First-principles data

1. USiS (P4/nmm): MACE-MPA-0 (machine-learned potential) formation enthalpy -0.95 eV atom⁻¹
2. C2H6P10S2 (P-1): HSE06+D3(BJ) formation enthalpy 0.16 eV atom⁻¹
3. SbP3 (R3): RPA@r2SCAN formation enthalpy 0.11 eV atom⁻¹
4. Cd2SeTe (P3m1): HSE06 hybrid DFT formation enthalpy -0.66 eV atom⁻¹
5. CrNb3 (Immm): HSE06 hybrid DFT formation enthalpy 0.30 eV atom⁻¹
6. CuInSTe (R3m): PET-OMat-S (machine-learned potential) formation enthalpy -0.31 eV atom⁻¹
7. LaFBr2 (R3m): r2SCAN+D3(BJ) formation enthalpy -3.22 eV atom⁻¹
8. YLa2SbP (Pmc2_1): vdW-DF3-opt1 (remark: doubtful: it includes the strain energy of another functional's geometry) formation enthalpy -1.16 eV atom⁻¹
9. YGa3 (Pm-3m): HSE06 hybrid DFT formation enthalpy -0.56 eV atom⁻¹
10. CoTa5Si2 (P-4m2): optB86b-vdW formation enthalpy -0.24 eV atom⁻¹
11. Ti2S3Se (P3m1): r2SCAN+rVV10 (remark: doubtful: it includes the strain energy of another functional's geometry) formation enthalpy -1.35 eV atom⁻¹
12. HfCu2SSe2 (C2/m): rSCAN formation enthalpy -0.93 eV atom⁻¹
13. ZnPb3S2Te2 (P3m1): DFT (PBEsol) formation enthalpy -0.29 eV atom⁻¹
14. Al6AsN5 (Cm): r2SCAN meta-GGA formation enthalpy -1.26 eV atom⁻¹
15. Pt2RuTiSi5 (P3m1): DFT-LDA (remark: doubtful: it includes the strain energy of another functional's geometry) formation enthalpy -0.57 eV atom⁻¹
16. KLiZn3O4 (Cm): HSE06 hybrid DFT formation enthalpy -1.59 eV atom⁻¹
17. HgCuAgGeTe4 (C2), ordered C2 structure: HSE06 hybrid DFT (remark: doubtful: it includes the strain energy of another functional's geometry) formation enthalpy -0.11 eV atom⁻¹
18. RhCr2Ta3 (P4/mmm): RPA@r2SCAN formation enthalpy -0.19 eV atom⁻¹
19. CuTa6C3S6 (C2/m): DFT (PBEsol) formation enthalpy -0.93 eV atom⁻¹
20. CoMn4Ta5 (P4/mmm): r2SCAN meta-GGA formation enthalpy -0.15 eV atom⁻¹
21. Al2GaSb3 (P6_3mc): r2SCAN+D4 formation enthalpy -0.21 eV atom⁻¹
22. MgZn4S2Se3 (R3m): DFT-LDA (remark: doubtful: it includes the strain energy of another functional's geometry) formation enthalpy -0.82 eV atom⁻¹
23. In2La6N (Fm-3m): PET-OMat-S (machine-learned potential) formation enthalpy -0.58 eV atom⁻¹
24. BiTh (P6_3/mmc): optB86b-vdW formation enthalpy -0.51 eV atom⁻¹